First-principles data

Compound; Symmetry; System; Method; Remark; Result; experimental value
tetragonal Li₂FeTe₂; P4̄m2, no. 115; -; GGA-PBEsol; not the ground state; "average DOS within approximately ±0.2 eV of the Fermi level 0.778 states/eV per atom; degree of spin polarisation around E_F -98.03 %; maximum site-projected spin moment 3.543 μ_B"; -
monoclinic GeSi₃; P2₁/m, no. 11; -; GGA-PBE; -; lowest zone-centre optic mode frequency (negative when imaginary) 71.65 cm^-1; -
TiO₂-II; Pbcn, no. 60; +1% (100) biaxial strain; DFT-LDA; -; "first-shell O bond distance (max.) 2.060 Å; ε_⊥ (normal to the (100) plane) -1.112 %"; -
tetragonal Ti₂TaNbRu₄; P4/mmm, no. 123; uniaxial [110] strain of -1%; PET-OMAD-S (machine-learned potential); -; volume per atom 14.8 Å^3/atom; -
Cu3Co5; Pmm2; -; GGA-PBE; -; "density ρ 8.918 g/cc; average nearest-neighbour interatomic distance 2.465 Å; lattice parameter a 2.486 Å; lattice parameter b 4.132 Å; unit-cell edge length c 8.796 Å; average of the 8 shortest interatomic distances from the Cu site 2.520 Å"; -
monoclinic SnGe₂Te₃; Cm, no. 8; -; GGA-PBE; -; calculated smallest valence-to-conduction band gap at the same k-point 0.413 eV; -
monoclinic GeSi₂N₄; P2₁/m, no. 11; uniaxial [001] strain of +0.5%; GFN1-xTB (tight binding); -; electron band mass 0.95 mₑ; -
ScInAlN3; Imm2; -0.5% uniaxial strain along [001]; GGA-PBEsol; -; "lattice parameter a 3.102 Å; lattice parameter b 4.479 Å; unit-cell edge length c 9.256 Å; density ρ 5.908 g/cc; average nearest-neighbour interatomic distance 2.122 Å; shortest Sc–neighbor distance in the first coordination shell 2.138 Å"; -
Sc2InGaAl2N6; C2; C2 order with 71% unlike pairs; HSE; -; calculated band gap E_g 3.12 eV; -
TiCoSi; Pnma; -; GGA-PBE; -; volume per atom 13.1 Å^3/atom; -
Sb2AlNP2; P3m1; -; GGA-PBEsol; -; lowest zone-centre optic mode frequency (negative when imaginary) 31.73 cm^-1; -
hexagonal Hf₉Ru₄Fe; P6₃/mmc, no. 194; -; GGA-PBE; -; maximum site-projected spin moment 0.000 μ_B; -
tetragonal Ba₂ZrPbO₆; P4/mmm, no. 123; -; MACE-MPA-0+D3(BJ) (machine-learned potential); -; volume per atom 15.6 Å^3/atom; -
Al2AsSb; R3m; +4.5% shear strain between [1-100] and [0001]; r²SCAN; -; calculated band gap E_g 0.76 eV; -
BN; Fmm2; +0.75% biaxial strain in the (010) plane; HSE06@PBE; -; calculated band gap E_g 4.62 eV; unstrained BN (phase not stated): band gap = 6.4 eV (300 K, indirect)
SrPbHfTiO6; Pmm2; -1.2% uniaxial strain along [100]; GGA-PBEsol; -; volume per atom 13.1 Å^3/atom; -